DFT results

trigonal Zr₃C₂N (space group P-3m1) by r2SCAN meta-GGA => bulk modulus K 240 GPa
CaRhNiGe2 (space group I-4m2) by HSE06 hybrid DFT => bulk modulus K 106 GPa
tetragonal MnNi₂CuN (space group P4/mmm) by MACE-MPA-0 (machine-learned potential) (remark: not the ground state) => bulk modulus K 174 GPa
Sc4NS3 (space group Cmmm) by HSE06 hybrid DFT => bulk modulus K 121 GPa
LiBaTlSb2 (space group I-4m2) by PET-OMat-S (machine-learned potential) => bulk modulus K 29 GPa
orthorhombic TaNb₂Co₆Ga₃ (space group Immm) by DFT (PBEsol) => bulk modulus K 219 GPa
rhombohedral Ti₂InB₆ (space group R-3m) by DFT (PBEsol) => bulk modulus K 223 GPa
BaZn2AlGe (space group Imm2) by DFT (PBEsol) => bulk modulus K 59 GPa